Computed values

When LaRh4Cu (P-6m2) is calculated with r²SCAN (remark: metallic, and in good metals electrons carry most of the heat), the K/μ is 2.49, the longitudinal acoustic velocity is 5.15 km s⁻¹, the shear wave velocity is 2.63 km s⁻¹, the average sound velocity is 2.95 km s⁻¹, the Debye temp. is 342 K and the minimum lattice thermal conductivity κ_min is 0.88 W/mK. When Ca2RuSn2 (C2/m) is calculated with r²SCAN, the ρλ figure of merit along the worst transport axis is 39.4 ×10⁻¹⁶ Ω m². We ran r²SCAN on TaRh6Ga5 (Cmmm) and found that its interband ε2 at 3 eV is 19 and its interband ε2 at 5 eV is 9.5. When BaDyFe2O5 (Pmma) is calculated with r²SCAN+U, the number of electrons in occupied 5p states per Ba atom is 5.9, the normalized first moment of the occupied Ba 5p projected density of states about the VBM is -12.65 eV, the number of electrons in occupied 5d states per Dy atom is 1.2, the normalized first moment of the occupied Dy 5d projected density of states about the VBM is -4.36 eV, the number of electrons in occupied 3d states per Fe atom is 6.0 and the normalized first moment of the occupied Fe 3d projected density of states about the VBM is -4.84 eV. We ran r²SCAN on SmMnSbO (P4/nmm) and found that its effective mass of electrons is 2.50 m_e. We ran r²SCAN on Fe2NiAuN (P4/mmm) and found that its D(EF) is 0.39 per eV per atom. We ran r²SCAN on Ti8AlC4 (I4/m) and found that its intensity reflection coefficient at 450 nm is 42 %, its intensity reflection coefficient at 550 nm is 46 %, its intensity reflection coefficient at 633 nm is 47 % and its intensity reflection coefficient at 650 nm is 47 %. When K2TlMnCl8 (P-1) is calculated with HSE06, the largest absolute integrated magnetization in any Mn atomic sphere is 3.73 Bohr magnetons.